First-principles data

At the hybrid DFT (HSE06) level, substitutional ruthenium on the tungsten site in O3W (P21/c) (remark: less sure for a partly filled d or f shell; a charge may not be stable; a lower state may be missing; the host's gap is unsure) shows an ε(4−/3−) − E_v of 2.94 eV and an E_c − ε(4−/3−) of 0.17 eV.
At the r2SCAN+rVV10+SOC level, Co-for-Mo substitution in a freestanding 2H-phase MoSe2 monolayer (remark: such values missed their lab check) shows an ε(+/2+) − E_v of -0.66 eV, an E_c − ε(+/2+) of 2.13 eV, a Fermi-level position of the +2/+1 charge-state transition, with the vacuum level as zero of -6.14 eV, an ε(0/+) − E_v of 0.20 eV, an E_c − ε(0/+) of 1.26 eV and a Fermi-level position of the +1/0 charge-state transition, with the vacuum level as zero of -5.28 eV.
At the r2SCAN+rVV10+SOC level, W on Se's site in free-standing monolayer WSe2 (2H) under 4% biaxial tension (remark: such values missed their lab check) shows an ε(−/0) − E_v of 1.05 eV, an E_c − ε(−/0) of -0.09 eV and a Fermi-level position of the 0/-1 charge-state transition, with the vacuum level as zero of -4.21 eV.
According to r2SCAN with HSE06 band edges, an interstitial carbon atom in diamond cubic Si (Fd-3m) (remark: a charge may not be stable; a lower state may be missing) has an ε(−/0) − E_v of 1.05 eV and an E_c − ε(−/0) of 0.09 eV. As measured, Si (Fd-3m) has a defect level above the valence band of 1 eV (for C, acceptor (0/-), interstitial) and a defect level below the conduction band of 0.1 eV (for C, interstitial C, acceptor).
According to DD-RSH-CAM, interstitial Zn in B4C (Cm) (remark: a lower state may be missing; this method missed its lab check) has an ε(0/2+) − E_v of 2.34 eV, an E_c − ε(0/2+) of 1.67 eV, an ε(2−/0) − E_v of 3.23 eV and an E_c − ε(2−/0) of 0.78 eV.
At the DFT (r2SCAN) level, N_O in amorphous In-Ga-Zn-O (In:Ga:Zn = 1:1:2) (per-site values, averaged) (remark: a learned potential made the glass; not checked against measurements, and a related check on crystals missed) shows an ε(−/+) − E_v of 0.53 eV.
At the r2SCAN with HSE06 band edges level, substitutional iridium on the tin site in rutile O2Sn (P42/mnm) (remark: spin-orbit coupling matters here, and is left out; less sure for a partly filled d or f shell; a charge may not be stable; the carriers may be the host's own; the host's gap may be too narrow) shows an ε(2+/3+) − E_v of 0.08 eV and an E_c − ε(2+/3+) of 2.77 eV.
At the DFT (r2SCAN) level, one Mo interstitial in FSG (SiOF) with 7% F (average of the lowest-energy sites of the cells) (remark: not checked against measurements; the glass is a bond-switching model) shows an ε(2+/3+) − E_v of 0.10 eV, an ε(+/2+) − E_v of 2.22 eV and an ε(0/+) − E_v of 3.77 eV.